Computed values

YSc2AlC (P4/mmm) by DFT (r2SCAN) → bulk modulus 97 GPa
Sr2Rh3IrGa4 (P-4m2) by DFT (r2SCAN) → modulus of rigidity (G) 36.3 GPa, elastic modulus 97.8 GPa, Poisson coefficient 0.35, D_calc 8.34 g/cm³, B 108 GPa, Ranganathan–Ostoja-Starzewski anisotropy index 0.20
CaPd3Zn2 (P6/mmm) by DFT (r2SCAN) → reflectance dip wavelength 650 nm, reflectance at the local minimum of the reflection spectrum 58 %
Tl2Y2UTe6 (C2/m) by r2SCAN+rVV10 → absolute value of the spin moment μ_S at the U site (SOC included) 2.04 μB
FeScO3 (P6_3/mmc) by hybrid DFT (HSE06) → calculated minimum direct band gap 3.18 eV
C16H14MnN3O4 (P-1) by r2SCAN+rVV10 → electron density-of-states effective mass 7.0 m_e, 300 K effective density of conduction-band states N_C 4.6e+20 cm^-3, spacing of the two lowest CBs 0.03 eV, hole effective mass 14 m_e, m_h* (DOS) 12 m_e, N_v at 300 K 9.8e+20 cm^-3
GdB12H12 (Cc) by DFT (r2SCAN) → formation energy from the elements -0.3 eV atom⁻¹
K2AgLaCl6 (P2_1/c) by r2SCAN+rVV10 → electric field gradient (EFG) V_zz at lanthanum nuclei -1.46 ×10²¹ V/m², η of the EFG at La 0.70, La quadrupolar coupling constant C_Q (absolute value) 7.25 MHz, highest La NQR frequency 1.47 MHz
BaNi2 (P2_1/m) by r2SCAN+rVV10 → maximum ρλ over the transport axes 71.0 ×10⁻¹⁶ Ω m², spin polarization of the current 39 %
C6H8BKN4 (Cmc2_1) by r2SCAN+rVV10 → electric field gradient (EFG) V_zz at potassium nuclei -2.11 ×10²¹ V/m², η of the EFG at K 0.34, K quadrupolar coupling constant C_Q (absolute value) 3.08 MHz, highest K NQR frequency 1.57 MHz, electric field gradient (EFG) V_zz at boron nuclei -1.41 ×10²¹ V/m², η of the EFG at B 0.64
Sc4Co3Pt (Pmmm) by DFT (r2SCAN) → reflectance dip wavelength 520 nm, reflectance at the local minimum of the reflection spectrum 43 %
chalcopyrite AgAlS2 (I-42d) by DFT (r2SCAN) → electric field gradient (EFG) V_zz at silver nuclei 5.22 ×10²¹ V/m², η of the EFG at Ag 0.00, electric field gradient (EFG) V_zz at aluminum nuclei -0.115 ×10²¹ V/m², η of the EFG at Al 0.00, Al quadrupolar coupling constant C_Q (absolute value) 0.406 MHz, highest Al NQR frequency 0.122 MHz
CeIrAl4Si2 (P4/mmm) by DFT (r2SCAN) → formation energy from the elements -0.7 eV atom⁻¹
Pd2PtSi (Fmmm) by DFT (r2SCAN) → CIELAB lightness L* 81, a* -1, yellowness (b*) 5, chroma (C*_ab) 5
Sr3ZrSi2O9 (P2_1/c) by DFT (r2SCAN) → elastic stiffness constant C11 189 GPa, elastic stiffness constant C12 60.0 GPa, elastic stiffness constant C13 73.4 GPa, elastic stiffness constant C22 176 GPa, elastic stiffness constant C23 69.2 GPa, elastic stiffness constant C33 171 GPa
ordered Ba0.5Ca0.5AgP (P-3m1) by r2SCAN + SOC → energy separation of the spin-split valence bands 0.00 meV, α (VB spin splitting) 0.00 eV Å, spin splitting of the conduction band 0.00 meV, spin-splitting parameter α of the conduction band 0.00 eV Å